{"compound": "Bi2TeO6", "space_group": "Cmce, #64", "system": "Mg substituting for Bi (Mg_Bi)", "method": "the study of a defect (r²SCAN, against HSE06's band edges)", "E_f(defect) at E_F = (E_V + E_C)/2 for the most favorable chemical potentials [eV]": 1.81}